Computed values

compound; system; functional; result
gaseous EtPO3H2⁺; doublet, cation of: ethylphosphonic acid; ωB97X-D3(BJ); "unpaired spin population on the CH2 group from Hirshfeld analysis 0.00; Hirshfeld spin population on the P atom 0.04; spin population of each OH moiety from Hirshfeld analysis 0.04; Hirshfeld spin population ρ_s of the O center without bonds to H 0.86"
gaseous CF2=CFCH=CH2⁺; doublet, cation of: 1,1,2-trifluoro-1,3-butadiene; ωB97X-D3(BJ); "unpaired spin population on the CH2 group from Hirshfeld analysis 0.35; unpaired spin population on the CH group from Hirshfeld analysis 0.02; lowest Hirshfeld spin population on one C atom that bears no H 0.17; highest Hirshfeld spin population on one C atom that bears no H 0.27; lowest Hirshfeld spin population on a single F atom 0.04; highest Hirshfeld-partitioned spin population at a single F center 0.07"